DFT results

Calculations on hexagonal As1 Pd2 Te1(11-20) [P-6m2] (4.0 Å thin film) with WC (remark: doubtful: it includes the strain energy of another functional's geometry) yield a surface energy of 0.62 J/m2. Calculations on orthorhombic As4 Ga7 P3 [Imm2] with r²SCAN yield a calculated widest gap near the Fermi level of 1.468 eV and a calculated gap between filled and empty levels of 1.468 eV. Calculations on neutral Au on the Nb site (Au_{Nb}) in tetragonal Au1 Nb1 Zr2 [P4/mmm] (32-atom supercell) with GGA-PBEsol yield a density of states within about 0.4 eV of the Fermi level of 1.016 states/eV per atom. Calculations on hexagonal Au3 Ge1 [P63/mmc] with r²SCAN-L yield a calculated band gap of 0.00 eV. With r²SCAN, we obtain for a neutral Pt vacancy defect (Vac_{Pt}) in tetragonal As2 Ba1 Pt2 [I4/mmm] (25-atom supercell) a density of states within about 0.4 eV of the Fermi level of 0.395 states/eV per atom. Calculations on La incorporated on the Ba sublattice (La_{Ba}) (10-fold site) in monoclinic Ba1 Ir1 O3 [C2/c] (1 of 6 replaced) with SOGGA (remark: doubtful: it includes the strain energy of another functional's geometry) yield a substitution energy of -1.62 eV. With GGA-PBEsol, we obtain for Ga incorporated on the Mg sublattice (Ga_{Mg}) in orthorhombic Cu2 Mg1 S4 Si1 [Pmn21] (1 of 4 replaced) a net spin moment of the cell of 0.926 μB and a largest spin moment on one atom of 0.207 μB. Calculations on Sc incorporated on the Al sublattice (Sc_{Al}) (site 3 of 4) in triclinic Al2 Ga1 N2 P1 [P1] (1 of 8 replaced) with r²SCAN yield a lattice constant a of 3.407 Å, a lattice constant b of 5.490 Å, a lattice constant c of 9.103 Å, a mean distance from the doped site to its 3 nearest neighbours of 2.163 Å and a change in volume per atom of 2.174 %. Calculations on orthorhombic Au2 Cs1 K2 [Cmc21] with PET-MAD-S 1.6 (machine-learned potential) yield a formation energy of -0.25 eV/atom. With GGA-PBEsol, we obtain for the (110) surface of Fe2Co2Ni [I4mm] (3.5 Å film) a surface energy of 2.76 J/m2. With r²SCAN+rVV10, we obtain for Ni incorporated on the Pt sublattice (Ni_{Pt}) (next to 8 Pt and 4 V) in tetragonal Pt6 Ti1 V1 [P4/mmm] (1 of 24 replaced) a density of states within about 0.4 eV of the Fermi level of 0.659 states/eV per atom, a spin polarisation near the Fermi level of 50.08 %, a net spin moment of the cell of 5.733 μB and a largest spin moment on one atom of 1.772 μB. Calculations on In2SnGeTe4 [P2/m] with SCAN+rVV10 yield a density of states within about 0.4 eV of the Fermi level of 0.397 states/eV per atom.